Computed values

## HgZnO2 (R-3m)
r²SCAN results
band center of the strongest IR absorption: 582 cm-1
IR intensity of the most intense mode: 1093 km/mol
summed IR intensity ΣI_IR: 1962 km/mol
highest polar longitudinal optical phonon frequency: 695 cm-1

## BiRuO4 (P2_1/c)
r2SCAN and PBEsol+U results
band center of the strongest IR absorption: 446 cm-1
IR intensity of the most intense mode: 1715 km/mol
summed IR intensity ΣI_IR: 15250 km/mol
highest polar longitudinal optical phonon frequency: 711 cm-1